At the harmonic transition-state theory on optB88-vdW//rev-vdW-DF2 level, the SiHCl3* → SiCl3* + H* step on Si-terminated CoSi2(111) at an acetylacetonate (acac) precoverage of 3.4 nm⁻² (1.49 nm² cell, acac: acetylacetonate) (remark: the same calculation in rev-vdW-DF2 missed its lab check on clean surfaces' barriers; the layer rearranges into a lower form than its reference; the layer has a lower arrangement that the search missed; counts from the reactant's rearranged layer; the barrier may be too low, as DFT didn't follow the whole path; a lower path may have been missed; may be too fast, as any rise to the separated fragments isn't counted) shows a log10 of the forward rate coefficient in s⁻¹ at 200 °C of -9.0, a log10 of the forward rate coefficient in s⁻¹ at 300 °C of -5.3 and a log10 of the forward rate coefficient in s⁻¹ at 400 °C of -2.7.
According to rev-vdW-DF2, the CCH(O)CH2CH2CCHCH2CH2 ring adsorbed on Rh(100) (remark: some starts fell apart, so it may be short-lived) has a q_ads (Bader) of -0.77 e, a work function change upon adsorption at one adsorbate per 1.16 nm² of -0.97 eV and an ω_max of the adsorbate (harmonic) of 2988 cm^-1.